* orthorhombic radium silver sulfide (RaAg4S3) [Cmcm]: DFT-r2SCAN avg. Bader vol. (Ag) 18.9 Å3, avg. Bader vol. (Ra) 30.6 Å3, avg. Bader vol. (S) 25.2 Å3
* cubic La-Co-Au compound La12Co6Au [Im-3]: DFT-r2SCAN avg. Bader vol. (La) 27.9 Å3, avg. Bader vol. (Co) 22.0 Å3, avg. Bader vol. (Au) 42.2 Å3
* monoclinic C14H12N2NiO2 [P21/c]: r²SCAN+rVV10 avg. Bader vol. (N) 14.8 Å3, avg. Bader vol. (H) 5.7 Å3, avg. Bader vol. (Ni) 13.8 Å3, avg. Bader vol. (C) 10.0 Å3, avg. Bader vol. (O) 15.4 Å3
* orthorhombic Pt-Au compound PtAu5 [Cmmm]: DFT-r2SCAN avg. Bader vol. (Pt) 17.3 Å3, avg. Bader vol. (Au) 17.3 Å3
* tetragonal Fe-Pd-Cu compound FePd5Cu4 [P4/mmm]: DFT-r2SCAN avg. Bader vol. (Fe) 10.4 Å3, avg. Bader vol. (Pd) 15.9 Å3, avg. Bader vol. (Cu) 11.0 Å3
* tetragonal Ca-Au-Sn compound Ca5Au2Sn [I4/mcm]: DFT-r2SCAN avg. Bader vol. (Ca) 16.8 Å3, avg. Bader vol. (Au) 42.5 Å3, avg. Bader vol. (Sn) 64.1 Å3
* cubic Ca-Ag-Au-In compound CaAgAuIn [F-43m]: DFT-r2SCAN avg. Bader vol. (Ca) 12.8 Å3, avg. Bader vol. (Ag) 22.9 Å3, avg. Bader vol. (Au) 27.5 Å3, avg. Bader vol. (In) 21.9 Å3
* La3PO3 [C2/m]: DFT-r2SCAN avg. Bader vol. (La) 20.7 Å3, avg. Bader vol. (P) 35.5 Å3, avg. Bader vol. (O) 15.8 Å3
* rhombohedral CsPt(PO4)2 [R-3]: DFT-r2SCAN avg. Bader vol. (Cs) 37.4 Å3, avg. Bader vol. (Pt) 11.5 Å3, avg. Bader vol. (P) 2.9 Å3, avg. Bader vol. (O) 15.3 Å3
* orthorhombic cesium hafnium selenide (Cs2HfSe3) [Cmcm]: r²SCAN+rVV10 avg. Bader vol. (Cs) 39.8 Å3, avg. Bader vol. (Hf) 14.8 Å3, avg. Bader vol. (Se) 41.3 Å3
* tetragonal Ca-La-Mg-Fe compound CaLa2MgFe [P4/mmm]: DFT-r2SCAN avg. Bader vol. (Ca) 23.2 Å3, avg. Bader vol. (La) 33.9 Å3, avg. Bader vol. (Mg) 19.6 Å3, avg. Bader vol. (Fe) 42.5 Å3
* SrAu2Sb2 [P4/nmm]: r²SCAN+rVV10 avg. Bader vol. (Sr) 20.5 Å3, avg. Bader vol. (Au) 26.6 Å3, avg. Bader vol. (Sb) 26.8 Å3
* trigonal strontium gold zinc antimonide (Sr3Au2Zn2Sb4) [P-3m1]: r²SCAN+rVV10 avg. Bader vol. (Sr) 19.8 Å3, avg. Bader vol. (Au) 29.2 Å3, avg. Bader vol. (Zn) 19.0 Å3, avg. Bader vol. (Sb) 36.6 Å3
* tetragonal lanthanum nickel copper phosphide (La2Ni3CuP4) [P-4m2]: DFT-r2SCAN avg. Bader vol. (La) 19.3 Å3, avg. Bader vol. (Ni) 12.1 Å3, avg. Bader vol. (Cu) 12.1 Å3, avg. Bader vol. (P) 17.5 Å3
* tetragonal Zr-Ru-Ga compound ZrRu5Ga4 [P4/mmm]: DFT-r2SCAN avg. Bader vol. (Zr) 12.0 Å3, avg. Bader vol. (Ru) 17.1 Å3, avg. Bader vol. (Ga) 11.3 Å3
* Pd5Au2Al [I4/mmm]: DFT-r2SCAN avg. Bader vol. (Pd) 16.2 Å3, avg. Bader vol. (Au) 17.3 Å3, avg. Bader vol. (Al) 6.9 Å3
* RbK3P2O7 [C2221]: DFT-r2SCAN avg. Bader vol. (Rb) 25.2 Å3, avg. Bader vol. (K) 19.9 Å3, avg. Bader vol. (P) 3.0 Å3, avg. Bader vol. (O) 17.9 Å3
* monoclinic NH4(H3PO4)(H2PO4) [P21/c]: r²SCAN+rVV10 avg. Bader vol. (N) 15.4 Å3, avg. Bader vol. (H) 1.9 Å3, avg. Bader vol. (P) 2.8 Å3, avg. Bader vol. (O) 17.2 Å3
* tetragonal sodium copper oxide (NaCuO) [I4/mmm]: DFT-r2SCAN avg. Bader vol. (Na) 8.7 Å3, avg. Bader vol. (Cu) 21.1 Å3, avg. Bader vol. (O) 14.8 Å3
* monoclinic Ca6Ge2O [P21/c]: DFT-r2SCAN avg. Bader vol. (Ca) 16.1 Å3, avg. Bader vol. (Ge) 50.0 Å3, avg. Bader vol. (O) 16.6 Å3
* cubic Ta-Nb-Ru compound Ta2NbRu [Fm-3m]: DFT-r2SCAN avg. Bader vol. (Ta) 15.3 Å3, avg. Bader vol. (Nb) 15.9 Å3, avg. Bader vol. (Ru) 19.7 Å3
* orthorhombic Ca-Zn-Ga compound Ca3Zn3Ga2 [Cmcm]: DFT-r2SCAN avg. Bader vol. (Ca) 15.3 Å3, avg. Bader vol. (Zn) 26.0 Å3, avg. Bader vol. (Ga) 26.5 Å3
* rhombohedral lithium yttrium bismuth selenide (Li4Y3BiSe8) [R-3m]: DFT-r2SCAN avg. Bader vol. (Li) 4.1 Å3, avg. Bader vol. (Y) 15.1 Å3, avg. Bader vol. (Bi) 22.4 Å3, avg. Bader vol. (Se) 36.5 Å3
* monoclinic calcium chromium oxide (Ca2CrO4) [C2]: r²SCAN+U avg. Bader vol. (Ca) 11.6 Å3, avg. Bader vol. (Cr) 6.5 Å3, avg. Bader vol. (O) 13.0 Å3